Relaxed structures from a DFT study of the aqueous cleavage of the Ge-O bond of Ge(GeH3)(OH)2-OGeH3 (a cluster model of germanium's native oxide) by OH⁻; 3 further explicit waters

They can include metastable forms and fragments. Learned potentials proposed many of the starting structures.

The reactants' complex (3 Ge, 15 H and 7 O atoms, charge -1, singlet), relaxed in B3LYP-D4 in a continuum of water:
25
pbc="F F F"
O -0.671 -1.007 -1.183
Ge 0.239 -1.025 0.299
O -0.838 -0.694 1.733
Ge 1.491 -3.05 0.833
O 1.348 0.435 0.245
Ge 2.729 0.828 1.356
O -0.237 2.556 -0.495
O -0.685 1.051 -2.793
O -2.426 1.504 0.903
O -3.217 -0.44 -0.912
H 0.393 1.876 -0.151
H -1.411 0.087 1.548
H 2.232 -2.875 2.171
H 0.521 -4.241 0.939
H 2.515 -3.327 -0.282
H 2.253 0.663 2.81
H 3.884 -0.138 1.034
H 3.084 2.285 1.025
H -0.444 2.196 -1.389
H 0.112 1.025 -3.344
H -0.619 0.239 -2.188
H -1.691 1.953 0.422
H -2.82 0.901 0.229
H -3.502 -0.109 -1.777
H -2.241 -0.69 -1.033

The products' complex (3 Ge, 15 H and 7 O atoms, charge -1, singlet), relaxed in B3LYP-D4 in a continuum of water:
25
pbc="F F F"
O 0.47 0.911 0.847
Ge -0.758 1.419 -0.285
O -0.743 3.241 -0.228
Ge -0.567 0.534 -2.553
O 0.249 -1.679 1.133
Ge 1.42 -2.54 0.045
O 0.281 1.785 3.328
O -2.408 1.045 0.397
O -2.33 -1.776 0.279
O 2.973 0.999 -0.002
H 0.358 -0.672 1.051
H -1.311 3.63 -0.912
H 0.91 0.469 -2.977
H -1.341 1.438 -3.531
H -1.174 -0.881 -2.585
H 1.139 -2.124 -1.41
H 2.851 -2.148 0.463
H 1.143 -4.031 0.28
H 0.327 1.457 2.377
H -0.602 1.528 3.631
H -2.527 0.068 0.392
H -2.272 -1.915 -0.679
H -1.385 -1.8 0.588
H 3.279 0.082 0.044
H 2.017 0.962 0.31

An intermediate (3 Ge, 15 H and 7 O atoms, charge -1, singlet), relaxed in B3LYP-D4 in a continuum of water:
25
pbc="F F F"
O 0.707 2.696 -1.593
Ge 0.457 0.928 -0.858
O -1.311 1.101 -1.363
Ge 1.255 1.537 1.37
O -0.01 -0.917 -0.33
Ge -1.02 -2.028 -1.337
O 1.636 0.269 -2.105
O -2.907 0.922 0.917
O -1.212 -1.025 2.081
O 2.192 -2.156 0.613
H 1.639 2.952 -1.546
H -1.428 1.968 -1.782
H 1.564 0.329 2.277
H 0.195 2.411 2.073
H 2.541 2.38 1.227
H -0.798 -1.717 -2.829
H -2.5 -1.847 -0.948
H -0.544 -3.456 -1.001
H 1.755 -0.681 -1.957
H -2.386 1.013 0.086
H -2.389 0.269 1.434
H -0.602 -0.679 2.749
H -0.7 -0.986 1.225
H 2.489 -1.583 1.335
H 1.38 -1.7 0.263
